According to r²SCAN+rVV10, the etch step *ZrF4 + HF(g) → *ZrF4-F + H (on 1 O) (HF splitting its H-F bond) on fluorinated monoclinic ZrO2(-111), with 18.0 F per nm² (at a site with one Zr that starts bonded to O at 1.97, O at 1.99, O at 2.24, F at 2.02, F at 2.07, F at 2.16 and F at 2.36 Å, 1.33 nm² cell) (remark: the product is barely a minimum; the surface is metastable, as it has a lower form) has a final-state length of the newly formed Zr–F bond of 1.96 angstrom.